compound & system & theory & remark & result \\
\hline
an adlayer of CH3C on Al-terminated D023-ZrAl3(110) & 1.47 nm² cell & RPBE//rev-vdW-DF2 & not checked against measurements; the surface itself rearranges & E$_{form}$ per adsorbate (mean, 8.2 nm⁻², reference states CH$_{4}$(g), H$_{2}$(g)) 3.18 eV; E$_{form}$ per adsorbate (mean, 8.8 nm⁻², reference states CH$_{4}$(g), H$_{2}$(g)) 3.27 eV; E$_{form}$ per adsorbate (mean, 9.5 nm⁻², reference states CH$_{4}$(g), H$_{2}$(g)) 3.37 eV; E$_{form}$ per adsorbate (mean, 10.2 nm⁻², reference states CH$_{4}$(g), H$_{2}$(g)) 3.49 eV \\
an adlayer of CHC on Rh(100) & 1.16 nm² cell & r2SCAN+rVV10//rev-vdW-DF2 & a forced packing, past saturation & E$_{form}$ per adsorbate (mean, 10.3 nm⁻², reference states CH$_{4}$(g), H$_{2}$(g)) 3.22 eV; E$_{form}$ per adsorbate (mean, 11.2 nm⁻², reference states CH$_{4}$(g), H$_{2}$(g)) 3.50 eV \\